## Pt₂AuGa₂ (100) surface in P4/mbm, 7.4 Å thin film
r2SCAN results
calculated bandgap: 0.00 eV

## ZnSb₂ (001) surface in P2₁/c, 8.6 Å thin film
HSE06 results
calculated bandgap: 1.17 eV

## VPd₅ (010) surface in Cmmm, 17.1 Å thin film
HSE06 results
calculated bandgap: 0.00 eV

## HgAs₂ (101̄1) surface in P3̄m1, 11.1 Å thin film
HSE06 results
calculated bandgap: 0.00 eV

## Ca₅YAg₃ in Amm2
LDA results
calculated bandgap: 0.00 eV

## Ga₅As₃Sb₂ (100) surface in I4̄m2, 4.1 Å thin film
HISS results
calculated bandgap: 1.80 eV
experiment: GaAs0.6Sb0.4 (alloy, F-43m): band gap = 0.95 eV (298 K, E0 transition; flash-evaporated films and bulk samples, optical measurement)

## MgCd2S3 in Cmc21, (010) surface, 10.6 Å film
HSE06 results
calculated bandgap: 3.01 eV

## Pd₃NiZn₂ in Cmmm
HISS results
calculated bandgap: 0.00 eV

## B₃N₂P (100) surface in I4̄m2, 5.5 Å thin film
HSE06 results
calculated bandgap: 1.00 eV

## AlSiCN (112̄0) surface in P3m1, 10.8 Å thin film
HSEsol results
calculated bandgap: 2.91 eV

## LiTiSi2O6 in C2/c
HSE06 results
calculated bandgap: 2.95 eV

## Cs₂BaI₄ (010) surface in C2/m, 5.1 Å thin film
HSE06 results
calculated bandgap: 4.95 eV

## CaHfV2O8 in I-4m2, (100) surface, 3.5 Å film
HSE06 results
calculated bandgap: 4.37 eV

## Ta₈Au in C2/m
HSE06 results
calculated bandgap: 0.00 eV

## Ca₂Ni (100) surface in Cmcm, 8.3 Å thin film
HSE06 results
calculated bandgap: 0.00 eV

## CaAl₂Te₄ (100) surface in I422, 12.0 Å thin film
r2SCAN results
calculated bandgap: 2.09 eV

## YRhZn (101̄0) surface in P6̄2m, 18.3 Å thin film
HSE06 results
calculated bandgap: 0.00 eV

## Y₅Pd₄In (110) surface in P4/mmm, 4.9 Å thin film
HSE06 results
calculated bandgap: 0.00 eV

## MgCd₄S₅ (100) surface in I4̄m2, 8.2 Å thin film
N12-SX results
calculated bandgap: 2.97 eV

## NiSe in P42/mnm, (101) surface, 9.3 Å film
HSE06 results
calculated bandgap: 0.00 eV

## PdAu2 in R-3m, (11-20) surface, 8.5 Å film
HSE06 results
calculated bandgap: 0.00 eV

## ZrTaC2 in Pmmn
HSE06 results
calculated bandgap: 0.00 eV

## Y₃Pt (100) surface in Pnma, 7.0 Å thin film
HSE06 results
calculated bandgap: 0.00 eV

## SnAg2InBi in P3m1
r2SCAN+D3(BJ)-ATM results
calculated bandgap: 0.00 eV